tetragonal Ni6SiSb [P4/mmm] by MS0 -> density of states within about 0.4 eV of the Fermi level 0.687 states/eV per atom
tetragonal ordered Ta1.5Nb0.5Mo [P4/mmm] by HSE06 hybrid DFT -> density of states within about 0.4 eV of the Fermi level 0.835 states/eV per atom
tetragonal Y2BiO2 [I4/mmm], Ru_Y, 1/10 substitution by DFT (PBEsol) -> density of states within about 0.4 eV of the Fermi level 0.281 states/eV per atom, spin polarisation near the Fermi level -38.96 %, net spin moment of the cell 2.396 μB, largest spin moment on one atom 1.446 μB
LaPdGaAl [R3m] by r2SCAN+SOC -> density of states within about 0.4 eV of the Fermi level 0.644 states/eV per atom
hexagonal Ag3CuIn3 [P6_3/mmc] by DFT (PBEsol) (remark: doubtful) -> density of states within about 0.4 eV of the Fermi level 0.325 states/eV per atom
orthorhombic Fe2Pt3Ni3 [Pmmm] by r2SCAN+rVV10 -> density of states within about 0.4 eV of the Fermi level 0.615 states/eV per atom, spin polarisation near the Fermi level -58.50 %, largest spin moment on one atom 3.436 μB
tetragonal Pt3Al [P4/mbm], Au_Al, 1/8 substitution by HSE06 hybrid DFT -> density of states within about 0.4 eV of the Fermi level 0.523 states/eV per atom
monoclinic MoAl4 [Cm], Sn_Mo (10-fold site), 1/6 substitution by DFT (PBEsol) -> density of states within about 0.4 eV of the Fermi level 0.279 states/eV per atom
monoclinic ZrPd3Ge3Si [Pm], neutral V_Ge (next to 4 Ge, 5 Pd and 1 Zr), simulation box of 32 atoms by HSE12 -> density of states within about 0.4 eV of the Fermi level 0.357 states/eV per atom
tetragonal Ti2Rh [I4/mmm] by DFT-LDA -> density of states within about 0.4 eV of the Fermi level 0.670 states/eV per atom
trigonal Hf4S3Se4Te [P3m1], Zr_Hf (site 2 of 4), doped with 6.25% zirconium by optB88-vdW (remark: doubtful: the k-mesh, or the interpolation on it, may be too coarse) -> density of states within about 0.4 eV of the Fermi level 0.169 states/eV per atom
tetragonal MgTi4O8 [I-4m2] by TM (remark: doubtful: the average over energy may be far from the value at the Fermi level itself, and can even change the other way) -> density of states within about 0.4 eV of the Fermi level 0.364 states/eV per atom
NaCl-type scandium monosulfide, O_S, 1/16 substitution by HSE06 hybrid DFT -> density of states within about 0.4 eV of the Fermi level 0.446 states/eV per atom
trigonal TaWSSe3 [P-3m1], neutral V_S, simulation box of 36 atoms by r2SCAN meta-GGA -> density of states within about 0.4 eV of the Fermi level 0.355 states/eV per atom
tetragonal Co2HfSi2 [I4/mmm], In_Si, 1/10 substitution by mBEEF -> density of states within about 0.4 eV of the Fermi level 0.469 states/eV per atom
tungsten (W), Pt_W, 1/32 substitution by SOGGA11 -> density of states within about 0.4 eV of the Fermi level 0.536 states/eV per atom
tetragonal V5Se4 [I4/m], Si_V (12-fold site), doped with 20% silicon by r2SCAN+D3(BJ) -> density of states within about 0.4 eV of the Fermi level 0.597 states/eV per atom
tetragonal Hf2Ni9As [P4/mmm], Mo_Hf, 1/8 substitution by r2SCAN+SOC -> density of states within about 0.4 eV of the Fermi level 0.529 states/eV per atom
tetragonal Y3Pd2Zn [P4/mmm], Co_Pd, 1/8 substitution by WC -> density of states within about 0.4 eV of the Fermi level 0.721 states/eV per atom
trigonal NbW3S5Te3 [P3m1], Cl_Te (site 1 of 3), 1/12 substitution by r2SCAN meta-GGA (remark: doubtful: the cells may differ in a second way, such as a distortion that only some of them made, so their differences needn't come from the stated change) -> density of states within about 0.4 eV of the Fermi level 0.286 states/eV per atom
tetragonal Ni5InP [P4/mmm], S_P, 1/4 substitution by DFT (PBEsol) (remark: doubtful: the average over energy may be far from the value at the Fermi level itself, and can even change the other way) -> density of states within about 0.4 eV of the Fermi level 0.437 states/eV per atom
hexagonal PtTe [P6_3/mmc] by DFT (PBEsol) -> density of states within about 0.4 eV of the Fermi level 0.545 states/eV per atom
tetragonal Y2TaNbSi2 [P-4m2], neutral H_i, simulation box of 24 atoms by r2SCAN meta-GGA -> density of states within about 0.4 eV of the Fermi level 0.621 states/eV per atom
monoclinic ordered PtSe1.5Te0.5 [Pm] by rVV10 -> density of states within about 0.4 eV of the Fermi level 0.349 states/eV per atom